cubic ZrIr2 (311) (Fd-3m), top layer Ir, then Zr and, on the other side, top layer Zr, then 3 Ir by r2SCAN -> mean surface energy 2.22 J/m², mean tensile surface stress averaged over directions 2.8 N/m
orthorhombic YCuS2 (Pnma), Cr-on-Cu substitution, in the growth limit that most favours this defect by r2SCAN with HSE06 band edges -> formation energy with Fermi level at valence band top (charge +2) 0.21 eV, formation energy with Fermi level at valence band top (charge +1) 0.63 eV, formation energy with Fermi level at valence band top (charge 0) 1.69 eV, formation energy with Fermi level at valence band top (charge -1) 4.34 eV, formation energy with Fermi level at valence band top (charge -2) 7.47 eV
RbAgSe4 (P212121), Br on Se's site, site 4a at 0.19 0.86 0.1 by r2SCAN+rVV10 with HSE06 band edges -> zero phonon line (hole capture at charge -1) 0.97 eV, relaxation energy (hole capture at charge -1) 0.46 eV, mean phonon energy (hole capture at charge -1) 7 meV, lower bound on the Huang Rhys factor (hole capture at charge -1) 68.4, classical barrier to nonradiative capture (hole capture at charge -1) 0.15 eV, emission peak if radiative (hole capture at charge -1) 0.52 eV
hexagonal SrC18 (0001) (P-62m), top layer 6 C, then Sr and, on the other side, top layer 6 C, then 6 C and Sr by r2SCAN+rVV10 -> mean surface energy 0.22 J/m², cleavage energy 27.3 meV/Å², mean tensile surface stress averaged over directions 0.0 N/m
stannite Cu2CoSiS4, vacancy-mediated Cu self-diffusion, ion charge: 1, path: the easiest by HSE06 on a learned potential's paths -> migration barrier 0.91 eV
indium phosphide, complex of a Be-on-In substitution and a Be-on-In substitution by HSE06 (remark: the host may rearrange around Be_In–Be_In(0)) -> net spin moment (charge 0) 0 μB
Ti3Bi2 (R-3m), (01-12) surface, ending in Bi over Ti by r2SCAN -> tensile surface stress averaged over directions 0.4 N/m
monoclinic Mg2HfO4 (C2/m), Mg self-interstitial by r2SCAN with HSE06 band edges -> emission width at 300 K (hole capture at charge +1) 0.67 eV